Computed values

Q: What does PW6B95-D3(BJ)//ωB97X-D3(BJ) give for the gas-phase reaction MoOF4 + SiH(OSiH3)3 → MoH(OSi(OSiH3)3)F4 (second reactant: a molecular model of a hydride; surface modeled: silica) (remark: not checked against measurements)?
A: The reaction enthalpy ΔHr (298 K) is -4.9 kJ/mol.